Formula; Space group; System; Method; Remark; Lattice thermal conductivity in its best direction at 400 K by the Boltzmann equation in PBEsol [W/(m K)]; Mean lattice thermal conductivity with one isotope of each element at 400 K by the Boltzmann equation in PBEsol [W/(m K)]; Lattice thermal conductivity along a at 400 K by the Boltzmann equation in PBEsol [W/(m K)]; Lattice thermal conductivity along b at 400 K by the Boltzmann equation in PBEsol [W/(m K)]; Lattice thermal conductivity along c at 400 K by the Boltzmann equation in PBEsol [W/(m K)]
gadolinium indate (GdInO3); P63cm, No. 185; temperature: 400; DFT-PBEsol; without scattering by spins; 9.00; 8.44; 7.97; 7.97; 9.00